{"compound": "Sr2IrN2", "space_group": "I4/mmm", "system": "neutral Ir vacancy, 25-atom cell", "method": "HSE06", "density of electronic states g(E) within roughly 0.4 eV on either side of the Fermi level [states/eV per atom]": 0.332}
{"compound": "GaNiFeMn", "space_group": "F-43m", "system": "(110) slab, film thickness 8.0 Å", "method": "TM", "remark": "doubtful: it includes the strain energy of another functional's geometry", "specific surface energy [J m-2]": 2.64}
{"compound": "SnPb4STe4", "space_group": "Cm", "system": "Bi atom occupying a Te lattice site (site 4 of 4), site fraction 1/12", "method": "optB86b-vdW", "remark": "doubtful: it includes the strain energy of another functional's geometry", "substitution energy E_sub [eV]": 1.49}
{"compound": "L10 RhV", "method": "LDA (VWN)", "density of electronic states g(E) within roughly 0.4 eV on either side of the Fermi level [states/eV per atom]": 1.118}
{"compound": "Zn3Ni2Ge", "space_group": "Fd-3m", "method": "HSE06", "formation energy from the elements [eV/atom]": -0.27}
{"compound": "GaCuPt2", "space_group": "I4/mmm", "system": "neutral Ga on the Cu site, supercell size: 32 atoms, reference: pure elements", "method": "LDA", "remark": "doubtful: it includes the strain energy of another functional's geometry", "E_f [eV]": -0.56}
{"compound": "Pt5Co", "space_group": "P-62m", "system": "Au atom occupying a Pt lattice site (next to 2 Co and 10 Pt), site fraction 1/30", "method": "r2SCAN", "remark": "doubtful", "total spin magnetic moment of the cell [Bohr magnetons]": 25.43}
{"compound": "Zn2HgS2Se", "space_group": "R3m", "method": "r2SCAN", "unit-cell edge length a [Å]": 3.953, "unit-cell parameter c [Å]": 29.98}
{"compound": "In2Ti", "space_group": "Cmmm", "system": "(100) slab, film thickness 6.3 Å", "method": "r2SCAN", "average nearest-neighbor distance [Å]": 2.968, "film thickness t from the outermost nuclear positions [Å]": 4.818, "shortest interatomic distance [Å]": 2.873}
{"compound": "Ir2PdSi2", "space_group": "P4/mbm", "system": "(100) surface, 7.0 Å film", "method": "BLYP", "calculated Eg [eV]": 0.00}
{"compound": "K2RbI3", "space_group": "P-3m1", "method": "WC", "hole effective mass mh* harmonically averaged over directions [m0]": 1.101}
{"compound": "Ac2MgO4", "space_group": "I4/mmm", "system": "P atom occupying an O lattice site (next to 2 Mg), site fraction 1/20", "method": "LDA (VWN)", "total spin magnetic moment of the cell [Bohr magnetons]": 1, "largest local spin magnetic moment μ_spin [Bohr magnetons]": 0.387}
{"compound": "orthorhombic lanthanum yttriate", "system": "H atom occupying an O lattice site (4-fold site), site fraction 1/24", "method": "HSE06", "substitution energy E_sub [eV]": 6.04}
{"compound": "AuInSb2", "space_group": "P3m1", "system": "(11-20) slab, film thickness 4.3 Å", "method": "r2SCAN+D4", "remark": "doubtful: it includes the strain energy of another functional's geometry", "specific surface energy [J m-2]": 0.45}
{"compound": "Mn5VNb4", "space_group": "P4/mmm", "system": "(110) slab, film thickness 4.2 Å", "method": "WC", "remark": "doubtful", "vacuum work function [eV]": 4.43}
{"compound": "Ta2V", "space_group": "P4/mmm", "method": "r2SCAN", "incompressibility [GPa]": 196}